{"formula": "tetragonal MoSi2(110)/loellingite FeAs2(010)", "xc": "r2SCAN+rVV10", "remark": "this method failed a lab check: work of separation", "work of separation per unit area [J/m2]": 1.84}
{"formula": "orthorhombic Ca2Si(001)/cubic MgSe(100)", "xc": "r2SCAN+rVV10", "work of separation per unit area [J/m2]": 0.80, "shortest interatomic distance across the interface [angstrom]": 2.61, "interface dipole [eV]": -0.72}